According to hybrid DFT (HSE06), Be on C's site next to a vacancy of C in C in Fd-3m (charge -3, spin 1/2, about Cs symmetry, nucleus: C with 4 C at 1.54 to 1.55 Å, 2.47 Å from the atom with the most spin, mean of 4 alike) has an isotropic ¹³C hyperfine coupling constant of 18.0 MHz, a ¹³C anisotropic hyperfine parameter b (A∥ = a + 2b) of 2.50 MHz, a net spin within the atom's Voronoi cell of 0.019 electrons, an integrated s spin density inside the atomic PAW sphere of 0.003 electrons and an integrated p spin density inside the atomic PAW sphere of 0.012 electrons.
At the HSE06 ΔSCF on r²SCAN+rVV10 geometries level, a C atom (bonded to H and 2 C) of intact adsorbed hexafluoroacetylacetone (enol) on bare (111) surface of cubic bixbyite In2O3 (surface coverage 0.56 nm⁻²) (remark: not checked against measurements) shows a C 1s binding energy shift vs. C bound to H and 2 C in gaseous hexafluoroacetylacetone of -2.38 eV.
At the transition-state theory on r²SCAN+rVV10 level, the reaction (O)2ZrCl2* + H2O → (O)2ZrCl(OH)* + HCl (co-reactant's ligand exchange; following O-H* + ZrCl4 → O-ZrCl3* + HCl and then O-H* + O-ZrCl3* → (O)2ZrCl2* + HCl; the grafted Zr is bonded to two O and one OH of the surface) on a-SiO2 slab with a surface OH concentration of 4.1 per nm² (A_cell = 1.45 nm²) (remark: this method missed its lab check on barriers; one patch of a glass that a learned potential made; the products lie above the transition state) shows a log10 of the barrier-crossing rate in s⁻¹ per vacant site from the gas phase at 300 °C and 1 Torr of 4.0, a log10 of the barrier-crossing rate in s⁻¹ per vacant site from the gas phase at 400 °C and 1 Torr of 3.7, a log10 surface reaction rate constant (s⁻¹, from the adsorbed state, 100 °C) of 1.6, a log10 surface reaction rate constant (s⁻¹, from the adsorbed state, 200 °C) of 3.7, a log10 surface reaction rate constant (s⁻¹, from the adsorbed state, 300 °C) of 5.1 and a log10 surface reaction rate constant (s⁻¹, from the adsorbed state, 400 °C) of 6.1.
At the ωB97M-V//r²SCAN+rVV10 level, the etch step *Al + *OH + HF(g) + HF(g) → *Al-F + HF(g) + H2O(g) (HF turning OH into H2O, with a second HF as the proton's relay) on hydroxylated α-Al2O3(0001) surface (15.3 bridging OH/nm²) (1.37 nm² slab cell) (remark: not checked against measurements; a barrierless path may exist; a higher saddle may lie on the way; a lower path may exist; a surface atom is also pulled from its site; the saddle covers only a later part of the step; the saddle covers only part of the step) shows a reverse barrier height referenced to the adsorbed products of 0.51 eV.
According to hybrid DFT (HSE06), Ag on Si's site in 3C-SiC in F-43m (3C polytype, charge 0, spin 3/2, about Td symmetry) has a total spin population on the Ag atoms of 0.45 electrons, a total spin population on the C atoms of 2.37 electrons and a total spin population on the Si atoms of 0.18 electrons.
At the DFT (r2SCAN) level, an O atom (bonded to 2 Ga and 1 Zn; 2.75 Å from the defect) at an O vacancy (charge 0; the missing O was bonded to 2 Ga and 1 Zn; nearest metals Ga at 1.5 Å, Ga at 1.6 Å, Zn at 1.6 Å, Zn at 3.7 Å and Ga at 3.8 Å) in Ga-Zn-O in the amorphous phase (Ga:Zn at. ratio 2:1) (remark: such values missed their lab check; a learned potential made the glass) shows a ¹⁷O quadrupolar coupling constant C_Q of 5.28 MHz and an electric-field-gradient (EFG) asymmetry η of 0.23.
According to TASK on r²SCAN geometries, the F-43m SiGe host with sulfur incorporated at 3.12% of the silicon lattice positions (7.3×10²⁰ cm⁻³) (ordered alloy phase, neutral dopant superlattice, r2SCAN cell parameters of the undoped host, -43m symmetry at the dopant, SOC excluded) (remark: not checked against measurements; another form is close in energy, and other methods may prefer it; its carriers are neither clearly free nor bound; the conduction band edge is ill-defined) has a change in energy on doping of the lowest level arising from the conduction band edge splitting of -0.353 eV, a spectral weight of the lowest sublevel of the split CBM of 33 %, a ΔE of the second-lowest split CBM level (doped minus undoped) of -0.044 eV, an unfolded spectral weight of the second-lowest component of the split conduction band minimum of 25 %, an energy change from undoped to doped crystal for the third-lowest sublevel of the conduction band minimum of 0.168 eV and a spectral weight of the third-lowest split conduction-band-edge level of 39 %.
At the transition-state theory on ωB97M-V//r²SCAN+rVV10 level, the reaction Ga(C2H5)3(g) + H* → Ga(C2H5)2* + C2H6(g) (exchange with a surface group; the molecule's C atom bonds to the surface group's H atom, and the rest of the molecule stays on the surface) at a surface P atom on H-covered 2×2 GaP(001) surface (one H adsorbed on each dimer, 1.18 nm² slab cell) (remark: not checked against measurements) shows a log10 k_ads→TS (k in s⁻¹) at 400 °C of 4.4, a log10 k_ads→TS (k in s⁻¹) at 550 °C of 5.9 and a log10 k_ads→TS (k in s⁻¹) at 700 °C of 6.9.
At the r²SCAN+rVV10//rev-vdW-DF2 level, the reaction Co(CO)4(g) + SiHCl3(g) + H2(g) → CoSi(s) + 4 CO(g) + 3 HCl(g) (remark: this method missed its lab check, putting depositions too far uphill) shows a reaction energy without zero-point or thermal corrections of 3.79 eV, a Δ_rG at 200 °C, p_i = 1 bar for every gas of 1.07 eV, a Δ_rG at 300 °C, p_i = 1 bar for every gas of 0.55 eV and a Δ_rG at 400 °C, p_i = 1 bar for every gas of 0.03 eV.
According to DFT (PBEsol), O on Se's site next to P on Se's site in 2H-WSe2 in P63/mmc (2H polytype, at the measured lattice, charge -1, C3v symmetry, local vibrational mode: the highest of 5) has a harmonic vibrational wavenumber of 534 1/cm.
According to G0W0@ωB97X-D3(BJ)//ωB97X-D3(BJ), gaseous iPr-amd (name: the neutral radical of the N,N'-diisopropylacetamidinato ligand) (remark: not checked against measurements) has an IE of occupied level 25, numbered from the top with degenerate levels merged of 24.9 eV, an IE of occupied level 26, numbered from the top with degenerate levels merged of 26.8 eV, an IE of occupied level 27, numbered from the top with degenerate levels merged of 27.3 eV and an IE of occupied level 28, numbered from the top with degenerate levels merged of 29.1 eV.
At the rev-vdW-DF2 level, bond scission AlI3* → AlI2* + I* on Al/Ni-terminated NiAl(110) bearing 2.4 coadsorbed dimethylaminopropoxide (dmap) per nm² (1.64 nm² cell, dmap: 1-dimethylamino-2-propoxide) (remark: the layer has a lower arrangement that the search missed; the saddle has no imaginary mode on a rigid slab) shows a transition-state Al–I bond length for the bond being broken of 3.40 angstrom, a net Bader charge of the adsorbate at the transition state of -0.35 e and a zero-point energy correction to the forward activation energy of -0.01 eV.
At the LAK ΔSCF on r²SCAN geometries level, a Mo atom (bonded to 1 O at 2.06 Å and 9 Mo at 2.59 to 3.24 Å; 4.3 Å from the defect's centre; in the electrode's outer plane) at N on O's site (1.0 Å outside the electrode's outer plane) in a stack of Mo(110)/amorphous Al2O3/Mo(110) with an excess of 6.2 O atoms nm⁻² (remark: atoms' shifts narrowly missed their lab check; one small model of the interface; the stack has a lower, rebuilt form; includes a wider rearrangement of the stack; atoms move off their sites) shows an E_B(Mo 3d, with defect) − E_B(Mo 3d, same atom without defect) of -0.31 eV.
At the rev-vdW-DF2 level, hexagonal tungsten(IV) sulfide (WS2) in #194 (2H, (0001)[1-100] shear, all other stress components relaxed) (remark: not checked against measurements) shows a critical engineering shear strain at the stress peak of 5.2 %.
According to binary-encounter-Bethe (BEB) theory on G0W0 levels//ωB97X-D3(BJ), gaseous Rh(thd) (name: (2,2,6,6-tetramethyl-3,5-heptanedionato)rhodium) (remark: not checked against measurements; a ground state's spin is unsure; spin-contaminated) has a Maxwellian electron-impact ionization rate coefficient at T_e = 2 eV of 2.1e-15 m³/s, a Maxwellian electron-impact ionization rate coefficient at T_e = 3 eV of 1.2e-14 m³/s, a Maxwellian electron-impact ionization rate coefficient at T_e = 5 eV of 6.6e-14 m³/s and a Maxwellian electron-impact ionization rate coefficient at T_e = 10 eV of 3.1e-13 m³/s.
According to DFT (r2SCAN), a Ga atom (bonded to 4 O; 3.85 Å from the defect) at interstitial H (charge -1; as H on metal; nearest metals Zn at 1.6 Å, Zn at 1.7 Å, Zn at 2.9 Å, Zn at 3.1 Å and Zn at 3.2 Å) in amorphous phase of In-Ga-Zn-O with 1:3:6 cation stoichiometry (remark: such values missed their lab check; a learned potential made the glass; usually not the lowest form at this charge; includes a lasting rearrangement of the glass) has a ⁷¹Ga C_Q of 5.3 MHz and an electric-field-gradient (EFG) asymmetry η of 0.62.
At the DFT (r2SCAN) level, the Bi-N pair (Bi_Ge–N_Ge) in diamond-cubic germanium in #227 (at the measured lattice, charge 0, atom: Ge with 1 N at 1.95 Å and 3 Ge at 2.44 to 2.54 Å, 2.0 Å from the defect) shows a ground-state Bader charge of Ge of 0.48 e and a change in Ge Bader charge relative to the perfect crystal of 0.48 e.
At the r²SCAN+rVV10 level, the reaction In(CH3)2* → InCH3* + CH3* (decomposition of an adsorbed fragment; the group's CH3 moves to a surface In atom that is three or more bonds from its site, and its In atom bonds to a surface In atom that is bonded to its site) at two bonded surface atoms (In-CH3 and As-In(CH3)2) on otherwise unpassivated InAs(110) surface (in-plane supercell area 1.57 nm²) (remark: this method missed its lab check on barriers) shows a forward activation energy of 0.62 eV and an activation energy for the back reaction of 0.26 eV.
According to r²SCAN+rVV10, a shorted capacitor of polar (Pca21) Hf0.5Zr0.5O2 (001) between IrAl(110) electrodes (8 cation planes thick, ordered alloy, CsCl-type IrAl strained to fit the film, abrupt single-domain model, polarization counted from cubic fluorite, polarized from bottom to top, with one O moved from the film's outermost layer into the electrode at the top interface, one per 79 Å², neutral cell) (remark: this method missed its lab check; an electrode reconstructed; the defect may be spread over several sites) has an E(O moved into electrode) − E(O on its original site) of 3.44 eV.
According to DFT (PBEsol), perovskite SrZrO3 with 2 Y substituting for Sr and 1 Sr vacancy per 8 formula units (cell relaxed to zero stress, most favorable configuration found, in space group Pm, pseudocubic coordinate system with a ≤ b ≤ c) (remark: not checked against measurements; includes local shifts around the defects) has a mean polar displacement Δ_Zr along a of 0.039 angstrom, a mean polar off-centring of zirconium along the b axis of 0.000 angstrom and an average polar displacement of Zr along c of 0.043 angstrom.
At the DFT (r2SCAN) level, an O atom (bonded to 3 In and 1 Ga; 3.90 Å from the defect) at an O vacancy holding two H (charge +2; as one H on metal and a hydroxyl; the missing O was bonded to 3 Ga; nearest metals Ga at 2.0 Å, Ga at 2.1 Å, Ga at 2.3 Å, Ga at 2.8 Å and Ga at 3.1 Å) in amorphous In-Ga oxide (In:Ga = 1:2) (remark: not checked against measurements; a learned potential made the glass; without the cell's charged background, about 0.2 eV higher per unit of positive charge; with the core hole its sign may differ) shows an initial-state ΔBE(O 1s) vs. the O mean in the defect-free film of 0.24 eV and an initial-state O 1s core-level shift (CLS) from the same atom's binding energy in the pristine structure of 0.12 eV.
According to RPBE at r²SCAN's lattice, Fe on Ga's site next to P on N's site in wurtzite GaN in P63mc (charge -1, Cs symmetry, local vibrational mode: the highest of 3, mainly a stretch of Ga-P, in a phonon gap) (remark: its lab check passed, but had no case like this) has a harmonic vibrational wavenumber of 469 1/cm.
At the harmonic transition-state theory on r²SCAN+rVV10//rev-vdW-DF2 level, the dissociation step *CH3OH → *CH3 + *OH on Cl/Ir(111) with 7.8 Cl atoms per nm² already on the surface (slab cell with a surface area of 1.03 nm²) (remark: the same calculation in rev-vdW-DF2 missed its lab check on clean surfaces' barriers; the layer rearranges into a higher form than its reference, and a lower one may exist; the search may have missed a lower arrangement of the layer; a lower path, on which other bonds change too, may exist) shows a log10(k_f/s⁻¹) at 200 °C of -16.7, a log10(k_f/s⁻¹) at 300 °C of -11.5, a log10(k_f/s⁻¹) at 400 °C of -7.8 and a log10 of the backward rate constant in site⁻¹ s⁻¹ at 300 °C and unit coverages of -6.2.
According to RPBE//rev-vdW-DF2, the dissociation of adsorbed Si3H8 into adsorbed SiH3SiHSiH3 and H on Ni/Si-terminated NiSi(111) with 6.9 preadsorbed Cl atoms per nm² (slab cell with a surface area of 1.16 nm²) (remark: not checked against measurements; an adsorbed state may be short-lived; the layer rearranges into a higher form than its reference, and a lower one may exist) has a reaction energy for separately adsorbed reactants and products of 0.44 eV.
According to PBEsol on HSE06 geometries, the Zn-vacancy pair (Zn_Al–V_Al) in wurtzite aluminium nitride in #186 (charge 0, spin 1, about Cs symmetry, nucleus: Al with 4 N at 1.87 to 1.88 Å, 3.82 Å from the atom with the most spin, mean of 2 alike) (remark: the ground state is unsure; may be spin-contaminated) has a ²⁷Al C_Q of 2.87 MHz and a net spin within the atom's Voronoi cell of 0.002 electrons.
According to DFT (r2SCAN), an In atom (with a share of the trapped electrons; neighbours O at 2.22, 2.25, 2.29 and 2.44 Å; nearest metal Ga at 2.60 Å; 2.46 Å from the defect) at an O vacancy holding one H (charge -1; as H on metal; the missing O was bonded to 4 In; nearest metals In at 2.2 Å, In at 2.3 Å, In at 2.5 Å, In at 2.6 Å and Ga at 3.5 Å) in amorphous phase of In-Ga-Zn-O with 3:1:1 cation stoichiometry (remark: not checked against measurements; a learned potential made the glass; it may ionize in a larger cell; metals trap two of the electrons, and in HSE06 such forms are almost never as stable as charge +1; without the cell's charged background, about 0.2 eV higher per unit of positive charge; with the core hole its sign may differ) has an initial-state ΔBE(In 1s) vs. the In mean in the defect-free film of 0.41 eV and an initial-state In 1s core-level shift (CLS) from the same atom's binding energy in the pristine structure of -0.04 eV.
At the r²SCAN+rVV10//rev-vdW-DF2 level, the elementary step CH3OH* ⟶ CH2OH* + H* on a Ru(10-15) surface precovered with trimethylenemethane, C(CH2)3, at 2.2 nm⁻² (1.35 nm² cell, tmm: trimethylenemethane) (remark: the same calculation in rev-vdW-DF2 missed its lab check on clean surfaces' barriers; the layer has a lower arrangement that the search missed; the barrier may be far too high, as the path may not begin at the reactant's lowest pose; counts from the reactant's rearranged layer; the top may be too high, as its layer is in a higher form than the reactant's; the search may have missed a lower arrangement of the layer) shows an E_TS(covered) − E_TS(clean), both relative to the gas phase of 0.53 eV.
At the r²SCAN+rVV10 level, a bilayer of ZrSSe (S-Zr-Se from the bottom) on ZrSSe (Se-Zr-S from the bottom) with its upper layer shifted 7/12 of the cell's long diagonal from AcB BaC stacking (sites lettered from the bottom, anions in capitals, AcB CbA is at 1/3) (remark: not checked against measurements) shows a relative stacking energy, referenced to AcB CbA of -10.11 meV per unit cell and a d_int (distance between the layers' facing atomic planes) of 3.077 angstrom.
According to ωB97M-V/C-PCM//B3LYP-D4 with no outer waters and a literature proton hydration energy, aqueous [PtCl(OH)3(H2O)2] + 2 e⁻ ⇌ [PtCl(OH)3]²⁻ + 2 H2O (remark: the same calculation in ωB97M-V/SMD missed its lab check) has an E° vs SHE of 0.59 V.
At the RPBE//rev-vdW-DF2 level, Nb(CH3)3Cl2* → Nb(CH3)3Cl* + Cl* on NbSi2(10-12), Si-terminated, 3.3 N(CH3)2 nm⁻² precoverage (slab cell with a surface area of 1.53 nm²) (remark: the layer rearranges into a higher form than its reference, and a lower one may exist; the surface itself rearranges; the search may have missed a lower arrangement of the layer; the reactant is unbound in this method, so this means little) shows a forward activation barrier from the adsorbed reactant of 0.06 eV.
According to DFT (PBEsol), an isolated Si adatom on V(110) has a nearest-neighbor V distance at the saddle point of the minimum-barrier hop of 2.33 angstrom, a saddle-point height over the outermost atom of the clean surface, lowest-energy hopping path of 1.67 angstrom, a Bader charge at the transition state for the most favourable hop of -0.64 e and a Hirshfeld spin moment (absolute value) of the diffusing adatom at the top of the lowest hopping barrier of 0.00 Bohr magnetons.
According to HISS, oxygen interstitial in melt-quenched amorphous InGaZnO4 (270 K/ps) (at a site where it rests at charge 0 as a peroxide ion, with O bonded to Ga at 1.84 Å, Zn at 2.01 Å, and O bonded to In at 2.13 Å, Fermi level at the conduction band minimum, against ½O2) (remark: a learned potential made the glass; not checked against measurements, and a related check on crystals missed; one site in one model) has an E_f (q = -2) of -2.13 eV.